DFT results

zinc-blende GaAs (F-43m), vacancy of As next to interstitial H, charge -1, spin 1/2, about C1 symmetry, nucleus: As with 4 Ga at 2.44 to 2.49 Å, 2.49 Å from the atom with the most spin
functional: PBEsol on HSE06 geometries
remark: this charge is never the stable one; the isotropic part lacks core polarization; in a test radical the isotropic part was over 25% off the all-electron value
isotropic part of the ⁷⁵As hyperfine interaction: 139 MHz
⁷⁵As anisotropic hyperfine constant b (A∥ = a + 2b): 21.4 MHz